r²SCAN predicts that alpha-SnSe has a slope of the VB edge energy vs. temperature at T = 300 K in a fixed cell of 0.11 meV/K, a fixed-lattice zero-point renormalisation of the valence band edge of 16 meV and a VBM renormalization at 300 K without thermal expansion of 41 meV.

r²SCAN predicts that AuCsSe3 (space group C2/c) has a temperature coefficient of the conduction band edge at 300 K (fixed lattice) of -0.34 meV/K, a conduction band edge shift due to zero-point motion in a fixed cell of -37 meV and a phonon-induced CBM shift at T = 300 K in a fixed cell of -118 meV.

r²SCAN predicts that SrBa5O6 (space group C2/m) has a slope of the VB edge energy vs. temperature at T = 300 K in a fixed cell of 0.27 meV/K, a fixed-lattice zero-point renormalisation of the valence band edge of 209 meV and a VBM renormalization at 300 K without thermal expansion of 248 meV.

r²SCAN gives Zn2InPN4 (space group Pmn21) a temperature coefficient of the conduction band edge at 300 K (fixed lattice) of -0.15 meV/K, a conduction band edge shift due to zero-point motion in a fixed cell of -89 meV and a phonon-induced CBM shift at T = 300 K in a fixed cell of -113 meV.

r²SCAN predicts that Hf3Sr2O8 (space group C2/m) has a slope of the VB edge energy vs. temperature at T = 300 K in a fixed cell of 0.52 meV/K, a fixed-lattice zero-point renormalisation of the valence band edge of 324 meV and a VBM renormalization at 300 K without thermal expansion of 414 meV.

r²SCAN gives Rb2CaH4 (space group I4/mmm) a slope of the VB edge energy vs. temperature at T = 300 K in a fixed cell of 0.44 meV/K, a fixed-lattice zero-point renormalisation of the valence band edge of 441 meV and a VBM renormalization at 300 K without thermal expansion of 515 meV.

r²SCAN gives SiCl3 (space group C2/m) a temperature coefficient of the conduction band edge at 300 K (fixed lattice) of -0.84 meV/K, a conduction band edge shift due to zero-point motion in a fixed cell of -215 meV and a phonon-induced CBM shift at T = 300 K in a fixed cell of -378 meV.

r²SCAN predicts that WSeS (space group P-3m1) has a temperature coefficient of the conduction band edge at 300 K (fixed lattice) of -0.17 meV/K, a conduction band edge shift due to zero-point motion in a fixed cell of -25 meV and a phonon-induced CBM shift at T = 300 K in a fixed cell of -58 meV.

r²SCAN gives AgInSnS4 (space group Imma) a slope of the VB edge energy vs. temperature at T = 300 K in a fixed cell of 0.22 meV/K, a fixed-lattice zero-point renormalisation of the valence band edge of 55 meV and a VBM renormalization at 300 K without thermal expansion of 96 meV.

r²SCAN predicts that IrAsP (space group P2_1/c) has a temperature coefficient of the conduction band edge at 300 K (fixed lattice) of -0.21 meV/K, a conduction band edge shift due to zero-point motion in a fixed cell of -38 meV and a phonon-induced CBM shift at T = 300 K in a fixed cell of -79 meV.

r²SCAN gives MgCN2 (space group R-3m) a temperature coefficient of the conduction band edge at 300 K (fixed lattice) of -0.32 meV/K, a conduction band edge shift due to zero-point motion in a fixed cell of -298 meV and a phonon-induced CBM shift at T = 300 K in a fixed cell of -342 meV.

r²SCAN gives SnAg2BaS4 (space group I222) a temperature coefficient of the conduction band edge at 300 K (fixed lattice) of -0.45 meV/K, a conduction band edge shift due to zero-point motion in a fixed cell of -68 meV and a phonon-induced CBM shift at T = 300 K in a fixed cell of -170 meV.

r²SCAN predicts that rutile SnO2 has a slope of the VB edge energy vs. temperature at T = 300 K in a fixed cell of 0.26 meV/K, a fixed-lattice zero-point renormalisation of the valence band edge of 202 meV and a VBM renormalization at 300 K without thermal expansion of 241 meV.

r²SCAN gives ZnTe (space group F-43m) a temperature coefficient of the conduction band edge at 300 K (fixed lattice) of -0.18 meV/K, a conduction band edge shift due to zero-point motion in a fixed cell of -16 meV and a phonon-induced CBM shift at T = 300 K in a fixed cell of -62 meV.

r²SCAN predicts that wurtzite CdSe (space group P6_3mc) has a temperature coefficient of the conduction band edge at 300 K (fixed lattice) of -0.15 meV/K, a conduction band edge shift due to zero-point motion in a fixed cell of -18 meV and a phonon-induced CBM shift at T = 300 K in a fixed cell of -56 meV.

r²SCAN predicts that AlNa3P2 (space group Ibam) has a temperature coefficient of the conduction band edge at 300 K (fixed lattice) of -0.18 meV/K, a conduction band edge shift due to zero-point motion in a fixed cell of -63 meV and a phonon-induced CBM shift at T = 300 K in a fixed cell of -99 meV.

r²SCAN gives Ba3Ge2B6O16 (space group P-1) a slope of the VB edge energy vs. temperature at T = 300 K in a fixed cell of 0.63 meV/K, a fixed-lattice zero-point renormalisation of the valence band edge of 499 meV and a VBM renormalization at 300 K without thermal expansion of 625 meV.

r²SCAN gives AlRb6Sb3 (space group P2_1/m) (remark: The slope is steeper than 3 meV/K, far beyond any that we have tested, so it's doubtful; By 300 K the gap moves by over half of itself, which is too much for a theory of second order) a slope of the VB edge energy vs. temperature at T = 300 K in a fixed cell of 0.75 meV/K, a fixed-lattice zero-point renormalisation of the valence band edge of 61 meV and a VBM renormalization at 300 K without thermal expansion of 254 meV.

r²SCAN predicts that chalcopyrite AgAlSe2 (space group I-42d) has a temperature coefficient of the conduction band edge at 300 K (fixed lattice) of -0.14 meV/K, a conduction band edge shift due to zero-point motion in a fixed cell of -28 meV and a phonon-induced CBM shift at T = 300 K in a fixed cell of -56 meV.

r²SCAN gives In2TeSe4 (space group I4/m) a slope of the VB edge energy vs. temperature at T = 300 K in a fixed cell of 0.55 meV/K, a fixed-lattice zero-point renormalisation of the valence band edge of 77 meV and a VBM renormalization at 300 K without thermal expansion of 205 meV.

r²SCAN predicts that AlGa3Sb4 (space group P-43m) has a temperature coefficient of the conduction band edge at 300 K (fixed lattice) of -0.14 meV/K, a conduction band edge shift due to zero-point motion in a fixed cell of -13 meV and a phonon-induced CBM shift at T = 300 K in a fixed cell of -48 meV.

r²SCAN predicts that GeSiO4 (space group I-4) has a temperature coefficient of the conduction band edge at 300 K (fixed lattice) of -0.54 meV/K, a conduction band edge shift due to zero-point motion in a fixed cell of -248 meV and a phonon-induced CBM shift at T = 300 K in a fixed cell of -350 meV.

r²SCAN gives BaZr(BO3)2 (space group R-3) a slope of the VB edge energy vs. temperature at T = 300 K in a fixed cell of 1.27 meV/K, a fixed-lattice zero-point renormalisation of the valence band edge of 391 meV and a VBM renormalization at 300 K without thermal expansion of 703 meV.

r²SCAN gives HfS3 (space group P2_1/m) a temperature coefficient of the conduction band edge at 300 K (fixed lattice) of 0.04 meV/K, a conduction band edge shift due to zero-point motion in a fixed cell of -10 meV and a phonon-induced CBM shift at T = 300 K in a fixed cell of -1 meV.